DFT results

DFT (PBEsol) run on V7Ni (I4/mmm) finished: density of states within about 0.4 eV of the Fermi level = 1.113 states/eV per atom
r²SCAN+rVV10 run on V2CGe (R3m) finished: density of states within about 0.4 eV of the Fermi level = 0.627 states/eV per atom
DFT (PBEsol) run on MgCoNi2C (P4/mmm), neutral cobalt-on-magnesium antisite defect, 30-atom cell finished: density of states within about 0.4 eV of the Fermi level = 0.780 states/eV per atom, spin polarisation near the Fermi level = -19.08 %, net spin moment of the cell = 4.213 μB, largest spin moment on one atom = 2.107 μB
DFT (PBEsol) run on MAX-phase niobium gallium carbide, substitutional oxygen on the carbon site, 1 in 8 finished: density of states within about 0.4 eV of the Fermi level = 0.434 states/eV per atom
DFT (PBEsol) run on RuNbO4 (P-421m), N substituting for O (next to 1 Nb and 2 Ru), 1 in 16 finished: density of states within about 0.4 eV of the Fermi level = 0.310 states/eV per atom
DFT (PBEsol) run on Be12Nb (I4/mmm), neutral vacant beryllium site (10-fold site), 52-atom cell finished: density of states within about 0.4 eV of the Fermi level = 0.215 states/eV per atom
r2SCAN meta-GGA run on Mg4La5Ag (P4/mmm), neutral Ag interstitial, 40-atom cell finished: density of states within about 0.4 eV of the Fermi level = 0.949 states/eV per atom
HSE06 hybrid DFT run on Ti5Ru6Al (Immm), neutral C interstitial, 24-atom cell (remark: doubtful: the average over energy may be far from the value at the Fermi level itself, and can even change the other way) finished: density of states within about 0.4 eV of the Fermi level = 0.217 states/eV per atom
r²SCAN+SOC run on Hf5Ru4Zn (P4/mmm) finished: density of states within about 0.4 eV of the Fermi level = 0.276 states/eV per atom
TM run on Pt2CuGa (I4/mmm), neutral copper-on-platinum antisite defect, 32-atom cell finished: density of states within about 0.4 eV of the Fermi level = 0.263 states/eV per atom
r²SCAN+SOC run on Ca5Au2 (P-1), Hf substituting for Ca (3-fold site), 1 in 20 finished: density of states within about 0.4 eV of the Fermi level = 0.800 states/eV per atom
r2SCAN meta-GGA run on TiTa4NbC6 (Pmm2), substitutional manganese on the niobium site, 1 in 4 finished: density of states within about 0.4 eV of the Fermi level = 0.324 states/eV per atom, spin polarisation near the Fermi level = 6.19 %, net spin moment of the cell = 3.804 μB, largest spin moment on one atom = 3.443 μB
r2SCAN meta-GGA run on Ba2PtInO6 (Fm-3m), substitutional phosphorus on the oxygen site, 1 in 24 finished: density of states within about 0.4 eV of the Fermi level = 0.507 states/eV per atom
HSE06 hybrid DFT run on CaAgAu3P2 (Amm2) finished: density of states within about 0.4 eV of the Fermi level = 0.128 states/eV per atom
r2SCAN meta-GGA run on MnRu3In4Sn4 (P4) finished: density of states within about 0.4 eV of the Fermi level = 0.608 states/eV per atom, spin polarisation near the Fermi level = -3.12 %, largest spin moment on one atom = 3.523 μB
r2SCAN meta-GGA run on Pu2Ir3Rh3B4 (P6/mmm) finished: density of states within about 0.4 eV of the Fermi level = 0.549 states/eV per atom, spin polarisation near the Fermi level = 58.16 %, largest spin moment on one atom = 4.990 μB
r2SCAN meta-GGA run on Ti3Co2Ga3 (P31m), neutral Ga-on-Ti antisite, 24-atom cell finished: density of states within about 0.4 eV of the Fermi level = 0.554 states/eV per atom
r²SCAN+D4 run on rock-salt InP (Fm-3m), Si substituting for In, 1 in 16 finished: density of states within about 0.4 eV of the Fermi level = 0.434 states/eV per atom
r²SCAN+SOC run on TiTaNb2N4 (P4mm), neutral vacant titanium site, 32-atom cell finished: density of states within about 0.4 eV of the Fermi level = 0.370 states/eV per atom
DFT (PBEsol) run on Y5SnTe4 (I4/m), neutral H interstitial, 30-atom cell finished: density of states within about 0.4 eV of the Fermi level = 0.439 states/eV per atom
r2SCAN meta-GGA run on CuTe2Se2 (P-1), neutral vacant tellurium site, 30-atom cell finished: density of states within about 0.4 eV of the Fermi level = 0.413 states/eV per atom
vdW-DF2 run on TiSn2PtSe8 (P1), neutral vacant tin site (site 2 of 2), 24-atom cell finished: density of states within about 0.4 eV of the Fermi level = 0.297 states/eV per atom
HSEsol run on hexagonal close-packed aluminium, substitutional germanium, 1.39% Ge (remark: doubtful) finished: density of states within about 0.4 eV of the Fermi level = 0.427 states/eV per atom
r²SCAN+SOC run on Ta3Nb2C2N3 (P3m1), neutral carbon-on-nitrogen antisite defect (next to 6 Nb), 40-atom cell finished: density of states within about 0.4 eV of the Fermi level = 0.460 states/eV per atom